DFT results

## fluorite-type PtIn<sub>2</sub>(111) on a hexagonal MgTe(10-10) substrate
r2SCAN+rVV10 results
shortest distance across: 2.75 Å
interface dipole: -0.738 eV

## tetragonal MgF<sub>2</sub>(100) on a hexagonal Si<sub>3</sub>N<sub>4</sub>(10-10) substrate, lattice match 2
r2SCAN+rVV10 results
work of separation: 1.67 J/m²
shortest distance across: 1.58 Å
interface dipole: -0.0718 eV

## AgTaO3/CaSnO3 on GdScO3(001)
a dielectric-dependent hybrid+SOC results
hole barrier from the first layer into the second: 1.32 eV
calculated first layer's gap: 3.28 eV
calculated second layer's gap: 4.95 eV

## cubic SrS(100) on a tetragonal BaHfN<sub>2</sub>(001) substrate, lattice match 2
r2SCAN+rVV10 results
work of separation: 0.394 J/m²
shortest distance across: 2.88 Å
interface dipole: 0.367 eV

## B2 AlY
DFT (r2SCAN) results
bulk modulus: 66 GPa

## P-3m1 TiTe2(0001) on R-3 NaBiO3(0001)
r2SCAN+rVV10 with HSE06 band edges results
remark: this method failed a lab check: a barrier's change between two metals on one substrate
electron barrier: 0.0243 eV
hole barrier: 2.61 eV

## cubic HfN(100) deposited on hexagonal BeO(10-10), lattice match 2
r2SCAN+rVV10 with HSE06 band edges results
remark: this method failed a lab check: a barrier's change between two metals on one substrate
electron barrier: 3.40 eV
hole barrier: 6.20 eV

## Cmcm LaRh(010) on Fm-3m Cs2ZrCl6(110)
r2SCAN+rVV10 with HSE06 band edges results
remark: this method failed a lab check: a barrier's change between two metals on one substrate
electron barrier: 0.396 eV
hole barrier: 4.53 eV

## rhombohedral PtTe(0001) on a hexagonal AlN(10-10) substrate
r2SCAN+rVV10 results
remark: this method failed a lab check: work of separation
work of separation: 0.646 J/m²

## HfO<sub>2</sub>(011) [Pbca] on a cubic ZrO<sub>2</sub>(110) substrate
r2SCAN+rVV10 results
work of separation: 2.15 J/m²
shortest distance across: 1.97 Å
interface dipole: 0.701 eV

## Pbam Ru5Si3(010) on R-3c InF3(10-14)
r2SCAN+rVV10 with HSE06 band edges results
remark: this method failed a lab check: a barrier's change between two metals on one substrate
electron barrier: 0.527 eV
hole barrier: 5.91 eV

## interface of In<sub>0.375</sub>Ga<sub>0.625</sub>As<sub>0.125</sub>Sb<sub>0.875</sub> with In<sub>0.375</sub>Al<sub>0.625</sub>As<sub>0.3125</sub>Sb<sub>0.6875</sub>, coherently strained to (001)-oriented GaSb
HSE06+SOC results
electron barrier from the first layer into the second: 0.495 eV
hole barrier from the first layer into the second: 0.424 eV
calculated first layer's gap: 0.300 eV
calculated second layer's gap: 1.22 eV